Computed values

Compound; Symmetry; Theory; Result
ZnBa2; I4/mmm; GGA-PBEsol; DOS near E_F (about ±0.4 eV) 0.981 states/eV per atom
Cu3Pt; Pm-3m; EAM (force field); volume 11.8 Å3/atom